{"compound": "GeO8Sn3", "space_group": "C2/m", "system": "neutral Ge-on-Sn antisite defect (site 1 of 2), 36-atom supercell, elemental reference states", "method": "PBE", "remark": "doubtful", "formation energy [eV]": 0.20}